Simulation summary

Formula	Space group	Functional	Formation energy from the elements [eV atom⁻¹]
orthorhombic NiVO9P2	#62	r2SCAN+U	-2.06
rhombohedral Sc4Ni2CuZn intermetallic	#166	r2SCAN meta-GGA	-0.39